Calculated properties

A neutral Se-site vacancy (site 2 of 4) in Na2B2Se7 (P-1) (44-atom supercell, elemental reference states) was studied in r2SCAN+rVV10 (remark: doubtful: it includes the strain energy of another functional's geometry), where its formation energy E_f equals 0.97 eV.
A neutral Al-site vacancy (site 1 of 2) in ordered Sc0.5Al0.5N (P2/m) (48-atom supercell, elemental reference states) was studied in PET-OMAD-S (machine-learned potential), where its formation energy E_f equals 7.24 eV.
Within OFR2, a neutral Be vacancy in RbBe4As3 (P4/mmm) (32-atom cell, from the pure elements) (remark: doubtful: it includes the strain energy of another functional's geometry) is found to have a formation energy E_f of 1.01 eV.
Within r2SCAN+SOC, a neutral Sc-site vacancy in Y3Sc2 (R-3m) (Y-rich case, periodic cell with 35 atoms) (remark: doubtful: it includes the strain energy of another functional's geometry) is found to have a formation energy E_f of 1.96 eV.
A neutral Ga-site vacancy (5-fold site) in Ba2MgGa3Al4 (P-4m2) (30-atom supercell, elemental reference states) was studied in hybrid DFT (HSE06) (remark: doubtful: it includes the strain energy of another functional's geometry), where its formation energy E_f equals 2.10 eV.
A neutral Ba-site vacancy in Ba2LaFe3O9 (P-3m1) (45-atom supercell, elemental reference states) was studied in DFT (PBEsol), where its formation energy E_f equals 6.92 eV.
A neutral Te vacancy (site 2 of 6) in Cd5HgTe6 (P1) (24-atom cell, from the pure elements) was studied in PET-OMat-S (machine-learned potential), where its formation energy E_f equals 1.53 eV.
Within DFT (r2SCAN), a neutral Y-on-In antisite in B2 YIn (Pm-3m) (32-atom cell, Y-rich) is found to have a formation energy E_f of -0.01 eV.
Within DFT (PBEsol), a neutral Bi interstitial in Ba3Bi4O12 (Im-3) (38-atom supercell, elemental reference states) is found to have a formation energy E_f of -2.84 eV.
Within optB88-vdW, a neutral Co antisite on the N site in K2NaCoN6O12 (Fm-3) (44-atom supercell, elemental reference states) (remark: doubtful: it includes the strain energy of another functional's geometry) is found to have a formation energy E_f of 0.94 eV.
Within DFT (r2SCAN), a neutral Sc-site vacancy (site 3 of 3) in Sc5N4 (R-3m) (N-rich case, periodic cell with 36 atoms) is found to have a formation energy E_f of 1.62 eV.
Within hybrid DFT (HSE06), a neutral Pt antisite on the B site in CaPt3B (P-6m2) (30-atom supercell, elemental reference states) (remark: doubtful: it includes the strain energy of another functional's geometry) is found to have a formation energy E_f of 2.27 eV.